PBEsol predicts that Ti2SiCN2 [P3m1] has a calculated band gap of 0.0 eV. PBE+D3(BJ) gives WSnS3Se [P3m1] (-1% biaxial strain in the (0001) plane) a calculated band gap of 0.0 eV.